Task: estimate the r²SCAN result for a (0001)-oriented surface of BaIr2O6 (barium iridium oxide) (P-31m).
Answer: E_vac − E_VBM 2.9 eV

Q: What does r²SCAN+rVV10 give for ZnBe3Se4 (Pmm2)?
A: The theoretical electronic band gap is 2.9 eV.

Task: estimate the r²SCAN+U result for CrTa16Mo7O48 (chromium tantalum molybdenum oxide) (P-1).
Answer: density 8.49 g/cm3 and energy above the lowest-energy combination of other phases 136 meV per atom

Q: What does HSE06 give for B2PoF6 (P3_1)?
A: The theoretical minimum direct band gap is 2.29 eV.